TASK run on VW3Se8 (#25), biaxially strained by -0.5% in the (010) plane finished: density of states within about 0.4 eV of the Fermi level = 0.254 states/eV per atom
r2SCAN+rVV10 run on Pd3PtNi6 (#6), Pm ordering, 54% unlike pairs finished: density of states within about 0.4 eV of the Fermi level = 0.892 states/eV per atom, spin polarisation near the Fermi level = -65.30 %, largest spin moment on one atom = 1.011 μB